Calculated properties

| formula | symmetry | system | theory | remark | result |
|---|---|---|---|---|---|
| monoclinic IrTi5Hf2Si8 | Pm, No. 6 | +3.6% (010) biaxial strain | r²SCAN | - | V/N 15.8 A^3/atom |
| GeBi2Te4 | - | sheet, +2% uniaxial strain along a shortest lattice vector | PW91 | - | electron effective mass m* 0.13 m_e |
| alpha-germanium nitride | - | biaxially strained by +2% in the (0001) plane, cell otherwise fixed | PBEsol | - | total energy per atom referenced to zero strain 12.55 meV/atom; mean in-plane stress (negative in compression) 8.002 GPa |
| niobium diselenide | - | 2D slab | LDA | without LO-TO splitting | highest-frequency Γ mode without LO–TO splitting 296 1/cm |
| h-magnesium oxide | - | - | LDA | doubtful: it includes the strain energy of another functional's geometry | total energy with respect to the NaCl-type structure 77.66 meV/atom |
| orthorhombic AlGa3PAs3 | Amm2, No. 38 | +0.8% strain applied along the [010] axis | PBE | - | first-shell Al bond distance (max.) 2.462 angstrom; avg. transverse strain εT -0.177 % |
| tetragonal Ni6PtFe | P4/mmm, No. 123 | - | PBE | - | magnetization M 0.89 μB/atom |
| CdZnSSe | Pmm2 | - | Stillinger-Weber (force field) | - | V/N 23.7 A^3/atom |
| Y2Mn2O7 | Fd-3m | +0.75% biaxial strain in the (001) plane | PBEsol | doubtful | hole conductivity effective mass (directional harmonic mean) 1.937 m_e |
| WMoS3Se | - | sheet | r²SCAN | doubtful | electron affinity 3.73 eV |
| HfSnS4 | P2/m | +1.5% biaxial strain in the (100) plane | SevenNet-l3i5+D3(BJ) (machine-learned potential) | without LO-TO splitting | highest-frequency Γ mode without LO–TO splitting 319 1/cm |
| rhombohedral Mg2PI | R3m, No. 160 | - | vdW-DF-cx | - | softest optical mode frequency at q = 0 (negative if unstable) 42.68 1/cm |
| trigonal Ge2Ga2Te5 | P-3m1, No. 164 | 1 GPa | rVV10 | - | volume change -2.594 % |
| hexagonal AlB3P4 | P-6m2, No. 187 | - | PBE+D3(BJ) | - | D_calc 2.169 g/cc; mean nearest-neighbour distance 1.981 angstrom; a-axis lattice constant 3.432 angstrom; c lattice constant 13.76 angstrom; average distance from the P site to its 3 nearest neighbors 1.981 angstrom |
| trigonal CoPdFe2 | P3m1, No. 156 | - | PBEsol | - | V/N 12.1 A^3/atom |
| trigonal Zn2Hg3MgO6 | P3m1, No. 156 | - | rVV10 | without LO-TO splitting | highest-frequency Γ mode without LO–TO splitting 589 1/cm |
| BaFe2SnO6 | P4/mmm | - | rigid-ion Morse (force field) | - | softest optical mode frequency at q = 0 (negative if unstable) -163.3 1/cm |
| trigonal AlGa3P2N2 | P3m1, No. 156 | - | PET-MAD-S 1.6 (machine-learned potential) | - | formation enthalpy -0.38 eV per atom |
| κ-carbide AlFe3C | - | - | PET-OMat-S (machine-learned potential) | - | V/N 10.4 A^3/atom |
| InSbTe3 | Amm2 | - | PBE | - | V/N 37.0 A^3/atom |
| HfTiNb2O8 | C222 | - | PBEsol | - | V/N 12.9 A^3/atom |
| Hf3VO8 | C2/m | - | PBEsol | - | V/N 11.8 A^3/atom |
| trigonal ordered Ta0.25Nb0.75N | P3m1, No. 156 | - | MACE-MPA-0 (machine-learned potential) | - | softest optical mode frequency at q = 0 (negative if unstable) 60.78 1/cm |
| tetragonal InH2F | P4/mmm, No. 123 | - | PET-MAD-S 1.6 (machine-learned potential) | - | bulk modulus B0 64 GPa |